First-principles data

Q: What does HSE12s give for orthorhombic BrI₂Li₃ (space group Imm2)?
A: The calculated VBM–CBM gap is 5.29 eV.